DFT results

We ran TM on Ba3AlO in Pm-3m and found that its cell volume per atom is 31.8 Å3/atom.